First-principles data

AM05 predicts that hexagonal Pd2Pb in P6_3/mmc, no. 194 has a formation energy from the elements of -0.22 eV/atom.